Simulation summary

Task: estimate the rVV10 result for ordered Sb₂S₀.₅Se₀.₅Te₂ (space group No. 8) (remark: doubtful: the gap is so narrow that the bands may be inverted).
Answer: hole effective mass (harmonic mean over directions) 0.197 m_0

Task: estimate the SevenNet-0 (machine-learned potential) result for Mn₃VSe₆ (space group No. 148).
Answer: average volume per atom 20.8 A^3/atom

Q: What does PBEsol+D3(BJ) give for ordered Ba₀.₅Sr₀.₅Ca₂PBi (space group No. 107)?
A: The average volume per atom is 33.4 A^3/atom.

Task: estimate the DFT (r2SCAN) result for Ni₂PdRhGe₂ (space group No. 99) (uniaxially strained by +1.5% along [100], zero transverse strain).
Answer: mean density of states in a window of roughly ±0.2 eV centred on E_F 0.393 states/eV per atom, strain energy 2.035 meV per atom and σ (uniaxial, tension positive) 3.472 GPa

Q: What does PET-MAD-S 1.6 (machine-learned potential) give for Ba2HfSe4 (space group I4/mmm)?
A: The B_0 is 48 GPa.

Task: estimate the DFT (r2SCAN) result for Ge7Si (space group P-4m2) (-0.8% biaxial strain in the (001) plane).
Answer: average volume per atom 22.2 A^3/atom

Task: estimate the MACE-MPA-0 (machine-learned potential) result for InRu₅Hf₄ (space group No. 123).
Answer: B_0 187 GPa

Q: What does hybrid DFT (HSE06) give for RuScSrBaO₆ (space group No. 216) (remark: not the ground state; without LO-TO splitting)?
A: The ω_max(Γ) is 813 cm^-1.

Q: What does PBEsol+DMFT give for TiSe₂ (space group No. 166) (at a pressure of 8 GPa)?
A: The highest long-lived on-site d-electron moment in the paramagnetic (PM) phase is 0.043 Bohr magnetons, the max. instantaneous d moment is 1.501 Bohr magnetons and the QP mass enhancement is 1.084.

Task: estimate the DFT (PBEsol) result for CoMnGe (space group No. 107) (remark: doubtful).
Answer: Young's modulus (Voigt–Reuss–Hill average) 156.7 GPa, C11 205.2 GPa, magnetocrystalline anisotropy energy (MAE, easy axis positive) 0.132 meV per atom, magnetocrystalline anisotropy energy density (positive for an easy axis) 1.821 MJ/m³, Hill-averaged Poisson ratio 0.340 and polycrystalline longitudinal elastic wave velocity v_l 5.218 km/s

Q: What does DFT (PBEsol) give for GaCuBeSe₃ (space group No. 9) (remark: doubtful: it relaxed to a cell whose proportions differ from the given one's by over 8%)?
A: The electron effective mass m* is 0.12 m_0.

Q: What does WC give for MnNi6In (space group P4/mmm) (on the lattice of MnPd6In)?
A: The mean density of states in a window of roughly ±0.2 eV centred on E_F is 1.151 states/eV per atom, the spin polarization near the Fermi level is -41.77 % and the largest single-site spin moment (m_max) is 3.455 Bohr magnetons.